Simulation summary

- Al3CuTi2 (space group P63/mmc), (10-10) surface, 4.4 Å film: r2SCAN+D3(BJ) E_vac − EF 4.14 eV
- FeCo6Ni2, (001) film, about 10 Å thick (on the ordered crystal's own axes), with Mn for the outermost Co: PBEsol electronic DOS in a window of about ±0.2 eV centered on the Fermi energy 1.226 states/eV per atom, spin polarization near EF -48.96 %, maximum local spin moment 3.235 μB
- Hg3Cd4Te7 (space group Cm): HISS theoretical max. energy gap near EF 0.947 eV, theoretical highest occupied to lowest unoccupied eigenvalue gap 0.947 eV
- Y2O2BrI (space group P4mm), nanosheet, 2 layers: LDA directional harmonic mean hole mass ⟨1/mh*⟩⁻¹ 0.465 m0
- KPO2F2 (space group Pnma), silicon atom occupying a phosphorus lattice site (Si_{P}), 1 in 4: SevenNet-0 (machine-learned potential) energy of substitution 0.90 eV
- BiInMg2 (space group Pmmn), (100) surface, 10.5 Å film: PBEsol (remark: doubtful: the cell's symmetry or starting geometry may have kept it from a lower structure) electronic DOS in a window of about ±0.2 eV centered on the Fermi energy 0.425 states/eV per atom
- HgRbBr3 (space group C2/m), (001) surface, 10.2 Å film: PET-OMat-S (machine-learned potential) surface energy σ 0.04 J/m2
- CuTi5 (space group Cmmm), lithium atom occupying a copper lattice site (Li_{Cu}), 1 in 6: r2SCAN electronic DOS in a window of about ±0.4 eV centered on the Fermi energy 1.372 states/eV per atom